Simulation summary

With DFT (LDA), we obtain for Heusler Rh2CuSn (remark: doubtful: it includes the strain energy of another functional's geometry) a formation energy of -0.35 eV per atom.

With DFT-r2SCAN, we obtain for a (110) film of Sr4Ca3 (film thickness ~10 Å, {110}-oriented with respect to the parent cubic axes, Y in place of the outermost Ca) a density of states within about 0.2 eV of the Fermi level of 1.670 states/eV per atom.